Computed values

We ran GGA-PBE on trivanadium heptoxide in #82 and found that its volumetric mass density is 1.36 g/cm³, its decomposition energy (negative if stable) is 49 meV atom⁻¹ and its E_coh is 6.09 eV per atom. Measurements on V3O7 (C2/c) find a density of 3.61 g/cm³.
We ran r2SCAN+U on CoCsO₂ in #33 and found that its volumetric mass density is 5.14 g/cm³ and its decomposition energy (negative if stable) is 27 meV atom⁻¹.